Fe-Co-Ni compound FeCoNi in No. 44, substitutional aluminum impurity at the nickel site (AlNi), sublattice concentration 1/9
functional: PET-OMat-S (machine-learned potential)
substitutional energy: -1.0 eV

sodium silver fluoride NaAgF<sub>2</sub> in No. 166, substitutional magnesium impurity at the sodium site (MgNa), sublattice concentration 1/7
functional: SevenNet-l3i5 (machine-learned potential)
substitutional energy: -2.5 eV

Ag<sub>2</sub>HgGeS<sub>3</sub>Se in No. 8, substitutional gallium impurity at the mercury site (GaHg), sublattice concentration 1/4
functional: MS-PBEl
remark: doubtful: it includes the strain energy of another functional's geometry
substitutional energy: -0.3 eV

chalcopyrite CuAlS2 in I-42d, Mo substituting for Al, 1 in 8
functional: MACE-MPA-0 (machine-learned potential)
substitutional energy: 3.2 eV

Hf-Nb-Mo compound Hf<sub>2</sub>NbMo<sub>3</sub> in No. 166, substitutional zirconium impurity at the hafnium site (ZrHf), sublattice concentration 1/8
functional: TM
remark: doubtful: it includes the strain energy of another functional's geometry
substitutional energy: 0.1 eV

beryllium mercury sulfide BeHgS<sub>2</sub> in No. 115, substitutional boron impurity at the beryllium site (BBe), sublattice concentration 1/8
functional: MACE-MPA-0+D3(BJ) (machine-learned potential)
substitutional energy: 2.2 eV

chalcopyrite MgSiP<sub>2</sub>, substitutional tantalum impurity at the magnesium site (TaMg), sublattice concentration 1/10
functional: r2SCAN
substitutional energy: 3.1 eV

Mg-Ir-Pd compound Mg<sub>5</sub>IrPd<sub>4</sub> in No. 123, substitutional nickel impurity at the iridium site (NiIr), sublattice concentration 1/4
functional: SOGGA
remark: doubtful: it includes the strain energy of another functional's geometry
substitutional energy: 0.1 eV

Al6N2P3As in Cm, Zn substituting for Al (site 6 of 6), 1 in 18
functional: LDA
remark: doubtful: it includes the strain energy of another functional's geometry
substitutional energy: 1.3 eV

Ca-Pd-Ga compound Ca<sub>5</sub>PdGa<sub>2</sub> in No. 69, substitutional cadmium impurity at the gallium site (CdGa), sublattice concentration 1/8
functional: PET-OMAD-S (machine-learned potential)
substitutional energy: 0.5 eV

Y-Ag-Zn compound Y<sub>5</sub>AgZn<sub>2</sub> in No. 69, substitutional calcium impurity at the yttrium site (CaY) (15-fold site), sublattice concentration 1/20
functional: PBEsol
substitutional energy: 0.2 eV

A15 Nb3Pt in Pm-3n, Mo substituting for Pt, 1 in 8
functional: PBEsol
substitutional energy: 1.2 eV